Computed values

formula; space group; method; calculated energy band gap [eV]
Ag3BrCl2; Cc; HSE; 2.3